DFT results

| Formula | Space group | Case | Method | Remark | a$_{iso}$(¹⁷O) [MHz] | ¹⁷O axial hyperfine parameter b with A∥ = a + 2b [MHz] | e²qQ/h for ¹⁷O [MHz] | Voronoi atomic spin population ρ [electrons] |
|---|---|---|---|---|---|---|---|---|
| quartz (silicon dioxide) | P3$_2$21, No. 154 | tin atom occupying a silicon lattice site neighboring the hydrogen interstitial, charge 0, spin 1/2, about C1 symmetry, nucleus: O with 1 Si at 1.61 Å and 1 Sn at 1.95 Å, 1.95 Å from the atom with the most spin | PBEsol on HSE06 geometries | - | -57.2 | -20.8 | -4.39 | 0.127 |
| monoclinic hafnium dioxide | - | aluminum atom occupying a hafnium lattice site neighboring a nitrogen atom occupying an oxygen lattice site, charge -1, spin 1/2, on the O site with 3 Hf at a mean 2.08 Å, about C1 symmetry, nucleus: O with 3 Hf at 2.03 to 2.14 Å, 2.95 Å from the atom with the most spin | DD-PBE0 on HSE06 geometries | this charge is never the stable one | -5.08 | -3.63 | -0.63 | 0.022 |